Within PBE+U, Ca7CoPb2O12 (space group C2) is found to have a formation energy of -2.52 eV per atom.